Calculated properties

At the hybrid DFT (HSE06) level, an As vacancy near the interface of HfO2 on In-terminated InAs(001) (8.1 Å into the InAs from interface 1, the upper cation-terminated (001) face of InAs against HfO2, at a site bonded to 4 In) (remark: one site in one model; one charge is only metastable; this method missed its lab check) shows a thermodynamic charge transition level ε(+1/-1) referenced to the InAs valence band maximum of 0.67 eV, a trap depth below the InAs conduction band edge, +1/-1 transition of -0.42 eV, a trap energy ET − EV for the +1/-1 transition, with respect to the a-HfO2 valence band of 3.22 eV, a (+1/-1) charge transition level below the CBM of amorphous HfO2 of 2.33 eV, a thermodynamic charge transition level ε(0/-1) referenced to the InAs valence band maximum of 0.57 eV and a trap depth below the InAs conduction band edge, 0/-1 transition of -0.33 eV.